Simulation summary

compound  space group  case  method  remark  conduction-band effective mass [m_0]
tetragonal BeAg2SnS4  I-42m  -  HSE06  -  0.23
Cd2SnSe2S2  P1  -  HLE16  -  0.34
cubic NaCaP  F-43m  -  PBEsol  -  0.66
monoclinic Ag6P2TeS7  Pm  -  PBEsol+D3  -  0.23
monoclinic LiH2N  C2/c  two-dimensional (2D) nanosheet, 2-layer  GLLB-SC  -  0.68
BeHg3S4  P-43m  -  HSE12  -  0.16
monoclinic WMo2S5Te  Cm  two-dimensional (2D) nanosheet, 1-layer  HSE06+D3(BJ)  -  0.43
monoclinic BaAl2O4  P2_1/m  -  PBEsol  doubtful  1.34
monoclinic Ge3As2P  C2/m  two-dimensional (2D) nanosheet, 2-layer  rVV10  -  0.19
monoclinic SrLiBiTe3  P2_1/m  -  SOGGA  -  0.19
monoclinic Rb2ZrCl4Br2  C2/m  -  LDA  -  2.29
tetragonal Cs2CaI4  I4/mmm  -  r2SCAN+D3(BJ)  -  0.59
orthorhombic La2PbO5  Pbam  -  HISS  -  0.38
Li2GeS3  Imm2  -  PBEsol  -  0.42
trigonal CsKSSe  P3m1  -  TASK  -  0.58
triclinic AlGa4N3As2  P1  -  r2SCAN  -  0.12